Calculated properties

We ran r²SCAN+rVV10 on RhSc2O2 [I4/mmm] and found that its largest site-resolved magnetic moment is 0.48 μ_B, its μ0M is 0.08 T, its unsigned degree of spin polarisation at EF is 77 % and its magnetic energy difference ΔE = E_other − EFM (lowest-energy other order) is 8 meV per magnetic atom.
We ran PBEsol, quasi-harmonic to first order on Heusler AlNbRu2 and found that its average αL (PBEsol, 300–1000 K) is 6.6 ppm/K, its direction-averaged linear CTE at room temperature from PBEsol is 6.2 ppm/K and its average Grüneisen parameter at room temperature (PBEsol) is 1.75.